DFT results

InGaZnO4 quenched into the amorphous state at 270 K ps⁻¹, O atom (neighbours Ga at 1.78 Å (which has 3 O), Ga at 1.90 Å (4 O), In at 2.26 Å (5 O); 2.83 Å from the defect) at an O vacancy (charge +2; the missing O was bonded to 1 In, 1 Ga and 2 Zn; nearest metals In at 2.2 Å, Ga at 2.4 Å, Zn at 2.4 Å, Zn at 2.5 Å and In at 3.6 Å) by DFT (r2SCAN) (remark: not checked against measurements; a learned potential made the glass; without the cell's charged background, about 0.2 eV higher per unit of positive charge; with the core hole its sign may differ) => initial-state O 1s binding-energy shift (relative to its element's mean in the defect-free film) 1.04 eV, initial-state O 1s binding-energy shift (relative to the same atom without the defect) 0.64 eV
α-quartz SiO2 (P3221), Se on O's site, net spin 1 μB at charge -1 and 0 μB at charge -2, in a metastable form at charge -2 by HISS (remark: one charge is never the lowest (negative U); it has rearranged away from the named sites; this method missed its lab check) => transition level above valence band (-1/-2) 8.35 eV, transition level below conduction band (-1/-2) 0.62 eV